Calculated properties

monoclinic LuNbO4 (space group C2/m, #12) was studied in HSE12, where its computed band gap Eg equals 5.48 eV.
A neutral Ag self-interstitial in tetragonal AgAlO2 (space group I-42d, #122) (32-atom cell, chemical potentials of the pure elements) was studied in DFT-HSE06 (remark: doubtful: it includes the strain energy of another functional's geometry), where its E_form equals 3.92 eV.
rhombohedral ordered AlP0.2Sb0.8 (space group R3m, #160) was studied in PET-OMAD-S+D3(BJ) (machine-learned potential), where its volume per atom equals 26.4 A^3/atom.
Substitutional Mo on the Hf site in hexagonal HfPdSn (space group P63mc, #186) (1 in every 12 substituted) was studied in MACE-MPA-0 (machine-learned potential), where its substitution energy E_sub equals 2.59 eV.
Ba3SrCu4O6 (space group P1) was studied in MACE-MPA-0+D3(BJ) (machine-learned potential), where its bulk modulus K equals 48 GPa.
L10 PdCd was studied in DFT-r2SCAN, where its average DOS within approximately ±0.4 eV of the Fermi level equals 0.279 states/eV per atom.
The (100) surface of orthorhombic Ti5Ge (space group Cmmm, #65) (slab thickness = 5.8 Å) was studied in DFT-r2SCAN, where its nearest-neighbor distance averaged over all atoms equals 2.705 angstrom, its film thickness t from the outermost nuclear positions equals 3.891 angstrom and its minimum distance between any two atoms equals 2.671 angstrom.
hexagonal SrCaNI (space group P-6m2, #187) was studied in r2SCANh, where its computed maximum gap around the Fermi energy equals 3.173 eV and its computed energy separation between the highest filled and lowest empty states equals 3.173 eV.
hexagonal MnFeAs (space group P-62m, #189) was studied in PBEsol+DMFT, where its largest local d moment surviving at long times in the paramagnet equals 3.197 μ_B and its highest instantaneous on-site magnetic moment of the d electrons equals 3.419 μ_B.
Substitutional Br on the S site (site 2 of 7) in monoclinic Ta3WS7Se (space group Cm, #8) (1 in every 21 substituted) was studied in DFT-r2SCAN, where its average DOS within approximately ±0.4 eV of the Fermi level equals 0.467 states/eV per atom.
Within DFT-HSE06, a neutral La vacancy defect in tetragonal LaSc2Ga2 (space group I4/mmm, #139) (25-atom cell, chemical potentials of the pure elements) (remark: doubtful: it includes the strain energy of another functional's geometry) is found to have an E_form of 4.82 eV.
Within SCAN+rVV10, the (001) surface of tetragonal Sc2N (space group I41/amd, #141) (slab thickness = 9.5 Å) (remark: doubtful: it includes the strain energy of another functional's geometry) is found to have a surface energy of 1.46 J/m².
Within r2SCAN+rVV10, monazite-type BiPO4 (space group P21/c, #14) is found to have a formation enthalpy of -2.15 eV/atom. In the lab, BiPO4 (P21/c) shows a formation enthalpy of -1173 kJ/mol (monoclinic).
Within HSEsol, a neutral Y vacancy defect in orthorhombic YCu4Ga (space group Cmmm, #65) (36-site supercell) is found to have an average DOS within approximately ±0.4 eV of the Fermi level of 0.375 states/eV per atom.
Within r2SCAN+rVV10, the (110) surface of M-YTaO4 (slab thickness = 14.2 Å) is found to have a VBM depth below vacuum of 5.53 eV.
Within BEEF-vdW, substitutional Se on the S site (next to 2 Ta and 1 W) in triclinic Ta3WS6Te2 (space group P1, #1) (1 in every 24 substituted) is found to have an average DOS within approximately ±0.4 eV of the Fermi level of 0.535 states/eV per atom.
Pt substituting for Au in Hf3Co2Au3 (space group P-62m) (1 in 9) was studied in DFT-HSE06, where its average DOS within approximately ±0.4 eV of the Fermi level equals 0.391 states/eV per atom.
Within DFT-HSE06, Ir2PtNiAl4 (space group P4mm) is found to have an average DOS within approximately ±0.2 eV of the Fermi level of 0.178 states/eV per atom.
Cs2MgSi (space group Cmcm) was studied in PET-OMat-S (machine-learned potential), where its bulk modulus K equals 10 GPa.
The (001) surface of Ag4Cu (space group Cmcm) (8.0 Å film) was studied in DFT-r2SCAN, where its work function equals 4.12 eV.
Within optPBE-vdW, Zn2CdHg4STe6 (space group Cm) is found to have a computed band gap Eg of 0.00 eV.
Within DFT-HSE06, rhombohedral Sc4RhZnGa2 (space group R-3m, #166) is found to have an average DOS within approximately ±0.4 eV of the Fermi level of 0.380 states/eV per atom.
Within vdW-DF-C09, a neutral C vacancy defect (site 1 of 5) in trigonal Nb2Si3C5 (space group P3m1, #156) (40-atom cell, chemical potentials of the pure elements) (remark: doubtful: it includes the strain energy of another functional's geometry) is found to have an E_form of 2.11 eV.
Within DFT-r2SCAN, tetragonal VTaO4 (space group I-4m2, #119) is found to have an a of 3.888 angstrom and a c-axis length of 9.629 angstrom.